Calculated properties

| Crystal | Case | Method | Remark | Zn 2p binding energy relative to the average for zinc in the defect-free film [eV] |
|---|---|---|---|---|
| low-density a-InGaZnO₄ model with ρ = 4.75 g·cm⁻³ | Zn atom (neighbours O at 1.80, 1.88 and 2.09 Å; nearest metal Ga at 2.83 Å; 2.53 Å from the defect) at an O vacancy (charge +2; the missing O was bonded to 1 In and 2 Zn; nearest metals In at 2.3 Å, Zn at 2.5 Å, Zn at 2.8 Å, Ga at 3.2 Å and Ga at 3.4 Å) | LAK ΔSCF on r²SCAN geometries | not checked against measurements; a learned potential made the glass; without the cell's charged background, about 0.2 eV higher per unit of positive charge | 1.61 |
| amorphous In-Zn-O with In:Zn = 1:3 | Zn atom (neighbours O at 1.93, 1.93 and 2.03 Å; H at 1.60 Å; nearest metal Zn at 2.62 Å; 1.6 Å from the defect) at an O vacancy holding one H (charge +1; as H on metal; the missing O was bonded to 2 In and 2 Zn; nearest metals Zn at 1.8 Å, Zn at 2.3 Å, In at 2.5 Å, In at 2.6 Å and Zn at 2.8 Å) | HSE06 ΔSCF on r²SCAN geometries | not checked against measurements; a learned potential made the glass; without the cell's charged background, about 0.2 eV higher per unit of positive charge | 0.23 |